Simulation summary

- NaYOsH6 in F-43m, at 12 GPa: TASK calculated energy band gap 3.9 eV
- Heusler TiRu2Sn in Fm-3m: optPBE-vdW calculated energy band gap 0.0 eV
- ordered InP$_{0.75}$Sb$_{0.25}$ in Pmm2, in the In$_{4}$As$_{3}$Sb lattice: HSE calculated energy band gap 0.2 eV
- V2S3Se in Pm, on the lattice of Mo2S3Se: r2SCAN+D3(BJ) (remark: doubtful: the gap is so narrow that the bands may be crossed or inverted) calculated energy band gap 0.1 eV